Simulation summary

compound	system	method	remark	transition level above valence band of amorphous ZrO2 (-1/-2) [eV]
V_O near the a-ZrO₂/a-Al₂O₃ interface	0.1 Å into the amorphous Al2O3 from interface 1	r²SCAN	one site in one model; one charge is only metastable; the glass itself may hold the carrier; the same calculation in HSE06 missed its lab check	4.25